At the r2SCAN+rVV10 level, the reaction Be (adatom) + Ga (top layer) → Be (top layer) + Ga (adatom) (incorporation of an adatom) on clean GaP(110) (1.25 nm² cell) (remark: charges from the smooth valence density) shows a Bader charge of the Be atom (as an adatom) of 1.43 e and a Bader charge of the Be atom (in the top layer) of 1.58 e.